First-principles data

Q: What does MACE-MPA-0 (machine-learned potential) give for SnInNi$_2$ (Fm-3m, no. 225)?
A: The formation energy is -0.05 eV/atom.

Task: estimate the DFT-LDA result for spinel Sc$_2$ZnO$_4$ (remark: doubtful: it includes the strain energy of another functional's geometry).
Answer: formation energy -3.26 eV/atom

Task: estimate the PET-MAD-S 1.6+D3(BJ) (machine-learned potential) result for GaInSc$_2$B$_2$N$_6$ (C2, no. 5).
Answer: lowest optical phonon at the zone centre (negative if imaginary) -38.89 cm⁻¹

Q: What does rev-vdW-DF2 give for Bi$_4$SeTe$_5$ (Cm, no. 8)?
A: The formation energy is -0.19 eV/atom.

Q: What does DFT (PBE) give for GeSi3O8 (P321) (P321 order with 12% unlike pairs)?
A: The volume is 16.8 Å³/atom.

Q: What does PBE+D3(BJ) give for zinc tin nitride (P-6m2, no. 187)?
A: The density of states within about 0.2 eV of the Fermi level is 0.261 states/eV per atom and the mean Fermi velocity is 2.877 10⁵ m/s.

Task: estimate the DFT (PBE) result for a 2D form of W$_2$SSe$_3$ (remark: doubtful).
Answer: ionization energy 5.03 eV

Task: estimate the DFT-LDA result for Ge$_2$O$_3$ (Cmcm, no. 63).
Answer: formation energy -1.59 eV/atom